Calculated properties

1. perovskite-type RbNbO<sub>3</sub> (Amm2, #38): PBE formation energy from the elements -2.45 eV per atom